Simulation summary

Q: What does RPBE + transition-state theory with a kT/h prefactor give for a Si-centred dangling bond with C₃ back-bonds near the nitrogen-incorporated SiO₂/4H-SiC polar-face interfaces (0.7 Å into the 4H-SiC from interface 1, the Si face, (0001), of 4H-SiC against nitrided SiO2, total charge 0, reaction: Si-H + HCl → Si-Cl + H2) (remark: one path at one site in one model; not checked against measurements)?
A: The base-10 logarithm of the zero-point-corrected forward rate in s⁻¹ at 125 °C is 1.7 and the base-10 logarithm of the zero-point-corrected forward rate in s⁻¹ at 400 °C is 6.5.